First-principles data

According to DD-RSH-CAM, As_{O} in tetragonal TiBaO₃ (Wyckoff 1b site, 2-fold coordinated by Ti, mean neighbour distance 2.05 Å) (remark: the perfect host is probably unstable at 0 K) has an As–Ti nearest-neighbour bond length for charge -1 of 2.25 angstrom and an off-center displacement of As (charge state -1) of 0.12 angstrom.